Q: What does LDA give for a sheet of zirconium diiodide (Pmn2_1, orthorhombic) (2 layers thick) (remark: doubtful: the result may have an error that comes from the set-up or the analysis)?
A: The ionization potential is 4.00 eV.

Q: What does PBE give for a sheet of Ga2TeS (remark: doubtful)?
A: The ionization potential is 5.52 eV.